First-principles data

Crystal, Space group, Case, Functional, Remark, Result
M'-type lutetium tantalate, -, -, r2SCAN+rVV10, -, theoretical minimum direct band gap 4.90 eV
trigonal sodium europium molybdate, P-3m1, -, r²SCAN, -, mass density 4.00 g/cm^3; E_compound − E_competing phases 85 meV per atom; cohesion energy 5.50 eV/atom
tetragonal Mn2Rb2S4Zn, P42/nnm, -, r²SCAN, -, volume per atom 24.7 Å^3/atom
monoclinic Cl4HgNaRb, P21, -, HSE, -, theoretical minimum direct band gap 3.87 eV
chalcopyrite BCuS2, -, -, GGA-PBEsol, -, "direction-averaged CLTE (PBEsol, full QHA, T = 300 K) 7.6 ×10⁻⁶ K⁻¹; magnitude ratio of negative to positive mode contributions to the CTE at 300 K (PBEsol) 0.0 %"
betaII-lithium iron silicate, -, -, r²SCAN, -, theoretical energy gap 1.24 eV
rhombohedral F4La2Se, R-3m, -, r2SCAN+rVV10, -, net magnetic moment μ 0.00 μB/atom
monoclinic I3OsPr3, P21/m, -, HSE, 4f levels left out, theoretical energy gap 0.40 eV
orthorhombic Cu5LuS4, Pmn21, -, r²SCAN, -, volume per atom 17.3 Å^3/atom
Rb2WO4, C2/m, -, HSE, -, theoretical minimum direct band gap 6.31 eV
orthorhombic LiO4VY, Pbcm, -, r2SCAN+U, -, enthalpy of formation -3.01 eV/atom
tetragonal Sb2TaW, P-4m2, non-spin-polarized, r²SCAN, -, theoretical energy gap 0.00 eV